DFT results

Calculations on fluorine at the carbon position adjacent to scandium at the silicon position (F$_{C}$–Sc$_{Si}$) in 4H-SiC (4H polytype, charge -1, spin 1/2, on the hexagonal site of Si and the quasi-cubic site of C, about Cs symmetry, nucleus: C with 4 Si at 1.84 to 1.90 Å, 3.55 Å from the atom with the most spin, mean of 2 alike) with DFT-HSE06 yield a principal ¹³C hyperfine value (smallest in size) of 8.25 MHz, a principal ¹³C hyperfine value (middle in size) of 8.71 MHz, a principal ¹³C hyperfine value (largest in size) of 15.6 MHz and a core-polarization part of the isotropic ¹³C hyperfine coupling of -1.84 MHz. Calculations on substitutional cobalt (Co$_{C}$) in cubic C (space group No. 227) (charge -1, spin 1, about C3v symmetry, nucleus: C with 3 C at 1.49 to 1.52 Å and 1 Co at 1.76 Å, 1.76 Å from the atom with the most spin, mean of 3 alike) with DFT-HSE06 yield a principal ¹³C hyperfine value (smallest in size) of -5.67 MHz, a principal ¹³C hyperfine value (middle in size) of -6.99 MHz, a principal ¹³C hyperfine value (largest in size) of 21.8 MHz and a core-polarization part of the isotropic ¹³C hyperfine coupling of -9.64 MHz. With DFT-HSE06, we obtain for C on Al's site next to a vacancy of Al in alpha-Al2O3 (space group R-3c) (charge +3, spin 5/2, about C1 symmetry, nucleus: C with 3 O at 1.28 to 1.29 Å, part of the defect, 6.87 Å from the atom with the most spin) a principal ¹³C hyperfine value (smallest in size) of -0.10 MHz, a principal ¹³C hyperfine value (middle in size) of -0.29 MHz, a principal ¹³C hyperfine value (largest in size) of 0.42 MHz and a core-polarization part of the isotropic ¹³C hyperfine coupling of 0.00 MHz.